| compound | case | method | remark | isotropic ²⁷Al hyperfine coupling a [MHz] | axial ²⁷Al hyperfine coupling b (A∥ = a + 2b) [MHz] |
|---|---|---|---|---|---|
| corundum (Al2O3) | vacancy–vacancy complex (VO–VO), charge -1, spin 1/2, about Ci symmetry, nucleus: Al with 5 O at 1.88 to 2.01 Å, 2.82 Å from the atom with the most spin, mean of 2 alike | HSE06 | the isotropic part lacks core polarization | 447 | 14.2 |
| AlN | carbon-on-nitrogen substitution (CN), charge +1, spin 1, about C1 symmetry, nucleus: Al with 3 N at 1.86 to 1.89 Å and 1 C at 1.97 Å, 1.97 Å from the atom with the most spin | DD-PBE0 on HSE06 geometries | the isotropic part lacks core polarization | -21.8 | 1.13 |